When gaseous GeCl3I (name: trichloroiodogermane) is calculated with ωB97X-D3(BJ), the Ge(center)–Cl(ligand) distance is 2.116 Å, the Ge–I distance is 2.447 Å, the Cl-Ge-Cl bond angle is 108 °, the Cl-Ge-I bond angle (min.) is 110 ° and the largest ∠Cl–Ge–I is 111 °.

We ran PBE0-D3(BJ)//ωB97X-D3(BJ) on the gas-phase dissociative electron attachment e⁻ + AlMe3(PMe3) → AlMe3⁻ + PMe3 (remark: not checked against measurements) and found that its thermochemical threshold at 0 K is 1.01 eV.